[HSE06] La2AuGe (#225), (110) slab, 10.5 Å slab: density of states within about 0.2 eV of the Fermi level = 0.658 states/eV per atom